crystal & system & theory & remark & result \\
\hline
splitting of adsorbed C2H5 into adsorbed C2H4 and one hydrogen adatom on the Al-terminated (001) face of theta-phase CuAl2 precovered with nitrogen at an areal density of 10.9 atoms/nm² & 1.46 nm² cell & RPBE//rev-vdW-DF2 & not checked against measurements; the surface itself rearranges; may include a further rebuilding of the surface & ΔE_rxn (species adsorbed separately) 1.37 eV \\
the reaction cyclo[C(CH2CH3)(SiCl)CHCHCHCH]* → cyclo[C(CH2CH3)(Si)CHCHCHCH]* + Cl* on Ni/Si-terminated NiSi(111) & - & optB88-vdW//rev-vdW-DF2 & not checked against measurements; the surface itself rearranges & ΔE_rxn (species adsorbed separately) -0.41 eV \\
elementary step SiH2N(CH3)2* → N(CH3)2* + SiH2* on Si-terminated PtSi(011) (b < a < c setting) & - & r2SCAN+rVV10//rev-vdW-DF2 & not checked against measurements & ΔE_rxn (species adsorbed separately) 0.06 eV \\
dissociation of adsorbed CCHCHCHCHC into adsorbed CCHCHCCHC and H on Ru(0001) & - & RPBE//rev-vdW-DF2 & not checked against measurements & ΔE_rxn (species adsorbed separately) -0.18 eV \\
surface step C2H4* + O* → CH2CH* + OH* on the (111) face of iridium & - & optB88-vdW//rev-vdW-DF2 & not checked against measurements & ΔE_rxn (species adsorbed separately) 0.17 eV \\
clean GaN(10-10) & reaction H2O(g) → OH* + H* (dissociative adsorption; OH goes to the Ga atom and H to the N atom) at two bonded surface atoms (bare Ga and bare N), 1.32 nm² cell & HSE06-D3(BJ)//r2SCAN+rVV10 & not checked against measurements & energy change on going from the separated reactants to the product -2.48 eV \\
the reaction AlI* → Al* + I* on Cu(111) & - & rev-vdW-DF2 & this method puts whole depositions too far uphill & ΔE_rxn (species adsorbed separately) 0.22 eV \\
elementary step Mo(NH3)Cl5* → MoCl5* + NH3* on the Mo/N termination of β-Mo2N(001) & - & optB88-vdW//rev-vdW-DF2 & this method puts whole depositions too far uphill; the program warned about an electronic state & ΔE_rxn (species adsorbed separately) -1.79 eV \\
amorphous SiO2 with 4.1 OH per nm² & reaction O-[C5H13O2Si]* + Mo(NtBu)2(NMe2)2 → O-Mo(NtBu)2(NMe2)* + [C5H13O2Si]NMe2 (Mo(NtBu)2(NMe2)2 = bis(tert-butylimido)bis(dimethylamido)molybdenum) at a full inhibitor layer of trimethoxy(propyl)silane (bound by Si(nPr)(OMe)3 + H* → SiC5H13O2* + CH4O; 2.8 per nm²), less one molecule per cell,, 1.45 nm² cell & ωB97M-V//r2SCAN+rVV10 & not checked against measurements; one patch of a glass that a learned potential made; the separated products may be too high; the slab has a lower form & reaction energy from the separated reactants to the separated products 0.56 eV \\
the reaction AlH(CH3)F* → AlHF* + CH3* on Al-terminated RuAl(100) & - & RPBE//rev-vdW-DF2 & this method puts whole depositions too far uphill & ΔE_rxn (species adsorbed separately) 0.61 eV \\
surface reaction TaBr5* + SiCl3* ⟶ TaBr4* + SiBrCl3* on the Si-terminated TaSi2(10-12) slab & - & RPBE//rev-vdW-DF2 & this method puts whole depositions too far uphill & ΔE_rxn (species adsorbed separately) -0.12 eV \\
reaction RhCl(PF3)2* + AlH3* → Rh(PF3)2* + AlH3Cl* on the Al/Rh-terminated RhAl(110) surface & - & r2SCAN+rVV10//rev-vdW-DF2 & this method puts whole depositions too far uphill & ΔE_rxn (species adsorbed separately) -1.06 eV \\
Mo(110) (clean surface) & reaction C4H10O3P* → C4H9* + HO3P* at a full inhibitor layer of butylphosphonic acid (bound by BuPO3H2 → PC4H10O3* + ½ H2; 5.9 per nm²), 1.54 nm² cell & optB88-vdW//r2SCAN+rVV10 & r2SCAN+rVV10 missed its lab check on layers' densities and losses; a structure isn't fully relaxed; other bonds change too; the products may lie far above their lowest places & energy change of reaction, with the products still adsorbed 4.88 eV \\
the reaction Co(cyclo[C(CHCH3)CHCHCHCH])* → Co* + cyclo[C(CHCH3)CHCHCHCH]* on Co(0001) & - & r2SCAN+rVV10//rev-vdW-DF2 & this method puts whole depositions too far uphill & ΔE_rxn (species adsorbed separately) 0.02 eV \\
amorphous HfO2 film surface with an areal OH density of 6.7/nm² & reaction Hf(NMe2)4 → HfC8H24N4(H)* (in which the surface's O-H bond parts, with what it took from the surface in brackets; Hf(NMe2)4 = tetrakis(dimethylamido)hafnium) at a full inhibitor layer of trimethoxy(phenyl)silane (bound by SiPh(OMe)3 + H* → SiC8H11O2* + CH4O; 2.5 per nm²), less one molecule per cell,, 1.19 nm² cell & r2SCAN+rVV10 & not checked against measurements; a product has no bond to the surface, and might desorb; one patch of a glass that a learned potential made; the reference layer relaxed to a lower form & reaction energy before product desorption, relative to the separated reactants -0.58 eV \\
the reaction RuCl(CO)* → RuCl* + CO* on Ru/Si-terminated CsCl-type RuSi(110) & - & optB88-vdW//rev-vdW-DF2 & this method puts whole depositions too far uphill & ΔE_rxn (species adsorbed separately) 0.24 eV \\
the reaction NiCl2* + Si* → NiCl* + SiCl* on Ni-terminated δ-Ni2Si(100) (axes b < a < c) & - & RPBE//rev-vdW-DF2 & this method puts whole depositions too far uphill; the surface itself rearranges & ΔE_rxn (species adsorbed separately) -0.15 eV \\
the reaction Al(C2H5)3Cl* → Al(C2H5)2Cl* + C2H5* on Al/Ni-terminated NiAl(110) & - & r2SCAN+rVV10//rev-vdW-DF2 & this method puts whole depositions too far uphill & ΔE_rxn (species adsorbed separately) -0.43 eV \\
ScCp2Cl dechlorination (ScCp2Cl* + AlH3* → ScCp2* + AlH3Cl*) over Al/Sc-terminated Al3Sc(111) & - & RPBE//rev-vdW-DF2 & this method puts whole depositions too far uphill & ΔE_rxn (species adsorbed separately) 0.68 eV \\
adsorbate-free NiO(100) & etch step *Ni + *OH + HCl(g) → *Ni-Cl + H2O(g) (HCl turning OH into H2O; once the site has reacted with 1 HCl), 1.38 nm² cell & rev-vdW-DF2//r2SCAN+rVV10 & not checked against measurements; no Hubbard U; other bonds change too & ΔE (separated reactants → separated products, best site) -0.51 eV \\
bond-breaking step CH3OH* → CH2OH* + hydrogen adatom on rhodium (111) with a preadsorbed CH2CHCH2 density of 3.0 nm⁻² & 1.01 nm² cell & optB88-vdW//rev-vdW-DF2 & not checked against measurements & ΔE_rxn (species adsorbed separately) 0.05 eV \\
bare C54-TiSi2(001) & reaction Mo(CO)6 → Mo(CO)5* + CO* (with further changes of bonds), 1.57 nm² cell & optB88-vdW//r2SCAN+rVV10 & not checked against measurements; other bonds change too; the slab has a lower form & reaction energy before product desorption, relative to the separated reactants -3.12 eV \\
elementary step SiF2CH3* → SiFCH3* + F* on the Si-terminated (011) surface of IrSi (axes b < a < c) & - & rev-vdW-DF2 & not checked against measurements & ΔE_rxn (species adsorbed separately) -0.55 eV \\
reaction CH3C* → CH3* + C* on Si-terminated TiSi(210) (axes b < c < a) & - & rev-vdW-DF2 & not checked against measurements; the surface itself rearranges & ΔE_rxn (species adsorbed separately) 0.90 eV \\